Computed values

a-InGaZnO₄, Ga atom (bonded to 5 O; 3.15 Å from the defect) at an O vacancy (charge +2; the missing O was bonded to 2 Ga and 1 Zn; nearest metals Zn at 1.6 Å, Ga at 2.3 Å, Ga at 2.3 Å, Ga at 2.6 Å and Ga at 3.2 Å) / r2SCAN (remark: such values missed their lab check; a learned potential made the glass) / nuclear quadrupole coupling constant C_Q of ⁷¹Ga: -17.3 MHz / quadrupolar asymmetry parameter η_Q: 0.71
a-Ga₂O₃, Ga atom (bonded to 4 O; to 5 O without the defect; 2.11 Å from the defect) at an O vacancy holding one H (charge +1; as H on metal; the missing O was bonded to 3 Ga; nearest metals Ga at 1.7 Å, Ga at 1.9 Å, Ga at 2.1 Å, Ga at 3.3 Å and Ga at 3.4 Å) / LAK on r2SCAN geometries (remark: such values missed their lab check; a learned potential made the glass) / nuclear quadrupole coupling constant C_Q of ⁷¹Ga: -27.6 MHz